Computed values

optB88-vdW//rev-vdW-DF2 run on CH3CH2O(ads) on Ru(0001) at a preadsorbed p-cymene coverage of 0.6 nm⁻², 1.59 nm² cell, cymene: p-cymene (remark: the same calculation in rev-vdW-DF2 missed its lab check on clean surfaces) finished: formation energy taking CH4(g), H2O(g) and H2(g) as reference states = 0.69 eV
HSE06 on r2SCAN geometries run on a-In–Ga–Zn–O with cation ratio In:Ga:Zn = 3:1:2, O atom (bonded to 3 In; 3.93 Å from the defect) at interstitial H (charge -1; as H on metal; nearest metals Zn at 1.7 Å, In at 1.9 Å, In at 2.2 Å, In at 2.8 Å and In at 3.2 Å) (remark: such values missed their lab check; a learned potential made the glass; usually not the lowest form at this charge) finished: nuclear quadrupole coupling constant C_Q of ¹⁷O = 4.64 MHz
DD-PBE0 on HSE06 geometries run on sinoite (Si2N2O), Ni_{Si} defect, charge -2, spin 1, about C1 symmetry, nucleus: Si with 1 O at 1.64 Å and 3 N at 1.65 to 1.76 Å, 3.16 Å from the atom with the most spin (remark: the isotropic part lacks core polarization) finished: isotropic hyperfine constant a(²⁹Si) = 2.15 MHz, ²⁹Si dipolar hyperfine coupling T (A∥ = a_iso + 2T) = 0.34 MHz
DFT (r2SCAN) run on melt-quenched amorphous InGaZnO4 (quench rate 3 K/ps), Ga atom (bonded to 4 O; 3.09 Å from the defect) at an O vacancy holding one H (charge -1; as H on metal; the missing O was bonded to 2 In and 1 Zn; nearest metals In at 1.8 Å, In at 1.9 Å, Zn at 2.2 Å, Ga at 3.3 Å and Zn at 3.5 Å) (remark: not checked against measurements; a learned potential made the glass; it may ionize in a larger cell; metals trap two of the electrons, and in HSE06 such forms are almost never as stable as charge +1; without the cell's charged background, about 0.2 eV higher per unit of positive charge; with the core hole its sign may differ) finished: initial-state Ga 1s core-level shift (CLS) from the mean Ga binding energy in the defect-free film = -0.19 eV, Ga 1s binding energy shift without final-state effects, relative to the same atom in the absence of the defect = -0.07 eV
r2SCAN ΔSCF on r2SCAN+rVV10 geometries run on bare (010) surface of NiSi (space group Pnma, b < a and b < c), I atom (bonded to H, and to Ni of the surface) of intact adsorbed HI, coverage 0.89 per nm² (remark: its lab check passed, but had no case like this; the thin slab distorts; the surface is metastable, as it has a lower form; at best metastable, as a reacted form is lower) finished: EB(I 3d5/2) (EF = 0, calibrated to one experimental line) = 620.90 eV
RPBE on rescaled r2SCAN geometries run on cubic Cu in Fm-3m, no. 225, freestanding 1.24-nm-thick (111)-oriented thin film, 6 atomic layers, with 9 Cl atoms/nm² adsorbed in an ordered layer on the top face, 300 K, current along [10-1] (remark: not checked against measurements; the adsorbed atoms are so close that they probably repel and overlap) finished: ballistic electrical conductance per unit width with a rigid -0.2 eV shift of the Fermi level = 15.2 G₀/nm, ballistic electrical conductance per unit width with a rigid -0.1 eV shift of the Fermi level = 15.5 G₀/nm, ballistic electrical conductance per unit width with a rigid +0.1 eV shift of the Fermi level = 14.8 G₀/nm, ballistic electrical conductance per unit width with a rigid +0.2 eV shift of the Fermi level = 15.3 G₀/nm
B2GP-PLYP-D3(BJ)//ωB97X-D3(BJ) run on the gas-phase dissociative ionization e⁻ + LaH(iPr)2 → La(iPr)2 + H⁺ + 2 e⁻ (remark: not checked against measurements) finished: 0 K thermochemical limit for the reaction = 16.46 eV
r2SCAN on HSE06 geometries run on m-HfO2, Sr_{Hf}-Ti_{Hf} pair, charge -1, spin 1/2, about C1 symmetry, nucleus: Ti with 6 O at 1.84 to 2.17 Å, part of the defect, 2.85 Å from the atom with the most spin (remark: not checked against measurements; this charge is never the stable one) finished: quadrupole coupling constant eQV_zz/h for titanium-47 = -23.2 MHz
PBEsol on HSE06 geometries run on 4H-SiC in P63mc, S on Si's site, 4H polytype, charge -1, spin 1/2, on the quasi-cubic site of Si, about Cs symmetry, nucleus: C with 1 S at 1.87 Å and 3 Si at 1.88 Å, 3.27 Å from the atom with the most spin (remark: rough, as it's sensitive to the k-mesh) finished: isotropic ¹³C hyperfine coupling constant = 38.5 MHz, ¹³C anisotropic hyperfine parameter b (A∥ = a + 2b) = 10.2 MHz
r2SCAN with semicore states run on amorphous In-Ga-O with In:Ga = 1:5, O atom (bonded to 3 Ga at 1.83 to 1.99 Å), defect-free, quenched sample 7 (remark: such values missed their lab check; a learned potential made the glass; the sign means little, as η is near 1) finished: nuclear quadrupole coupling constant C_Q of ¹⁷O = -4.91 MHz
r2SCAN+rVV10//rev-vdW-DF2 run on reaction cyclo[CH2CH2CHCHCH]* → CpH* + H* on Al/Cu-terminated θ-CuAl2(101) (remark: not checked against measurements) finished: energy change of the surface reaction, each species adsorbed on its own = 0.22 eV
PBEsol on r2SCAN geometries run on Ir atom inserted into amorphous MgSiO3, charge 0, mean over cells' lowest sites (remark: not checked against measurements; a learned potential made the glass; the glass settled further in some cells) finished: E_sol vs. bulk Ir = 4.26 eV, solution energy (atomic Ir reference) = -4.12 eV
RPBE//rev-vdW-DF2 run on reaction AlCl3* → AlCl2* + Cl* on Al/Sc-terminated Al3Sc(111) precovered with 3.0 (Cp) per nm², 2.03 nm² cell (remark: the saddle has no imaginary mode on a rigid slab; the surface itself rearranges; may include a further rebuilding of the surface; the clean surface's cell may differ in width) finished: ETS(covered) − ETS(clean), both relative to the gas phase = 1.22 eV
HSE06-D3(BJ)//r2SCAN+rVV10 run on hydroxylated Al2O3(0001) of the α phase, with 15.3 bridging OH groups per nm², reaction O-Ti(OiPr)3* + H2O → O-Ti(OH)(OiPr)2* + iPrOH (co-reactant's ligand exchange; following O-H* + Ti(OiPr)4 → O-Ti(OiPr)3* + iPrOH; the grafted Ti is bonded to one O and two OH of the surface), 1.37 nm² cell (remark: r2SCAN+rVV10 missed its lab check on barriers) finished: activation energy Ea measured from the adsorbed state = 1.19 eV, ΔE‡ relative to separated reactants = 0.48 eV, Ea,rev (from adsorbed products) = 0.79 eV, overall kinetic barrier (largest E_later − E_earlier over all pairs of states, counting desorption) = 1.19 eV
ωB97X-D3(BJ) run on gas-phase reaction HfCp2Cl2 + Si(NH2)4 → Hf(NHSi(NH2)3)Cp2Cl + HCl, second reactant: a molecular model of an amino group; surface modeled: silicon nitride finished: length of the newly formed Hf–N bond in the first product = 2.06 Å, MBO of the newly formed Hf–N bond in product 1 = 1.08, q_Hirshfeld(Hf) in product 1 = 0.56 e, distance between the newly bonded H and Cl atoms in the second product = 1.28 Å, H-Cl Mayer BO (bond formed, product 2) = 0.99
hybrid DFT (HSE06) run on LiNbO3-type LiTaO3, Hf_{Ta} defect (remark: the carriers may be the host's own; a charge may not be stable) finished: most positive thermodynamically stable charge state = 3 e